ZnInGeAs3 [Cm], (100) surface; r2SCAN+rVV10; surface formation energy: 0.81 J m-2
GdHfRh2 [P4/mmm]; r²SCAN; rms group velocity of electrons at the Fermi energy: 5.13 10⁵ m/s; ωp (E ∥ a): 4.60 eV; plasma frequency along the b axis: 4.60 eV; plasma frequency ωp along c: 5.44 eV
La6In2O [Fm-3m]; r2SCAN+rVV10; formation energy per atom: -0.98 eV per atom
Mn2Fe3Al4 [P-3m1]; r²SCAN; highest magnetic moment on any atom: 3.29 μ_B; magnetic polarization J: 1.33 T; unsigned degree of spin polarisation at EF: 31 %; energy advantage of parallel spin alignment over the best alternative arrangement: 73 meV per magnetic atom
BiGa7Nb8O32 [Cm], (021) surface; r²SCAN; surface formation energy: 0.83 J m-2
TiCr3Te8 [R-3m, #166]; r2SCAN+rVV10; calculated band gap: 0.00 eV
TiHfCN [R3m, #160], (10-14) surface plane; r²SCAN; surface formation energy: 1.62 J m-2
α-Pd3Mg; r²SCAN; shear modulus of elasticity: 43 GPa; modulus of elasticity in tension: 116 GPa
Al2Co5Mn [P4/mmm, #123]; r²SCAN; ρ: 7.32 g/cm³; energy relative to competing phases: -2 meV/atom; cohesive energy of the solid: 4.57 eV per atom; D(EF): 0.23 per eV per atom
ZnAg16B15Se32 [I-4, #82]; r2SCANh; calculated band gap: 0.00 eV
Pd8AgCa7Te8O48 [P-1, #2]; r2SCANh (remark: the magnetic order is undecided); magnetic moment per atom: 0.01 Bohr magnetons per atom
SnZrMg2 [P4/mmm, #123], (111) surface plane; r²SCAN (remark: on (111), next to Zr); activation barrier Ea for H2(ads) dissociation calculated with the r2SCAN functional: 0.15 eV; ETS for H2 dissociation in r2SCAN: -0.51 eV